DFT results

MoTc (Pm-3m) | r2SCAN meta-GGA | shear modulus G 108 GPa | tensile modulus 290 GPa
NaYAsBr (P4/mmm, #123) | r2SCAN meta-GGA | shear modulus G 29 GPa | tensile modulus 71 GPa
BaLaIn<sub>4</sub> (P6<sub>3</sub>/mmc, #194), spin-unpolarized | r2SCAN meta-GGA | shear modulus G 26 GPa | tensile modulus 64 GPa
Li2PtGe (F-43m) | r2SCAN meta-GGA | shear modulus G 41 GPa | tensile modulus 107 GPa
Sr<sub>3</sub>Ni<sub>2</sub>O<sub>5</sub>Cl<sub>2</sub> (I4/mmm, #139) | r2SCAN meta-GGA | shear modulus G 38 GPa | tensile modulus 94 GPa
MgRh<sub>6</sub>As<sub>4</sub> (P-6m2, #187) | GGA-PBE | shear modulus G 51 GPa | tensile modulus 140 GPa
CoAlF6 (Fm-3m) | GGA-PBE | shear modulus G 49 GPa | tensile modulus 125 GPa
YbMgSn (P-62m, #189) | r2SCAN meta-GGA | shear modulus G 37.7 GPa | tensile modulus 90 GPa
Na<sub>3</sub>BaBiO<sub>5</sub> (C2/m, #12) | r2SCAN+rVV10 | shear modulus G 26 GPa | tensile modulus 68 GPa
Gd<sub>2</sub>Mn<sub>2</sub>I (Cmcm, #63) | r2SCAN+rVV10 | shear modulus G 26.5 GPa | tensile modulus 66 GPa
U<sub>2</sub>CoOs (P2<sub>1</sub>3, #198) | r2SCAN meta-GGA | shear modulus G 52 GPa | tensile modulus 145 GPa
Lu3AuC (Pm-3m) | r2SCAN meta-GGA | shear modulus G 58 GPa | tensile modulus 145 GPa
VMoRe<sub>2</sub> (Fm-3m, #225) | r2SCAN meta-GGA | shear modulus G 149.4 GPa | tensile modulus 386 GPa
selenious anhydride (SeO<sub>2</sub>) (Pbcm, #57) | r2SCAN+rVV10 | shear modulus G 21.1 GPa | tensile modulus 51.7 GPa
EuAgBi (P63mc) | r2SCAN meta-GGA | shear modulus G 26 GPa | tensile modulus 65 GPa
Pd<sub>4</sub>Sn<sub>7</sub>Bi (R3m, #160) | r2SCAN meta-GGA | shear modulus G 19 GPa | tensile modulus 54 GPa